1. β-ZrF$_{4}$(100) carrying one extra ZrF$_{4}$ formula unit, ligand transfer F* + B(CH3)3 → CH3* + BF(CH3)2, which hands CH3 to the added Zr atom (originally bonded to 6 F), 1.54 nm² cell: r²SCAN+rVV10 bond distance of the new C–Zr bond in the final state 2.20 Å